Within HSE06, Mg8SeSTe6 (Pm) (+2% uniaxial strain along [010], other dimensions held) is found to have an average nearest-neighbor distance of 2.645 Å, a minimum first-shell coordination distance d_min of Se of 2.599 Å and a first-shell Se bond distance (max.) of 2.608 Å.

Within HSEsol, GdIr2Si2 (I4/mmm) (-2% biaxial strain in the (001) plane) is found to have a calculated energy band gap of 0.00 eV.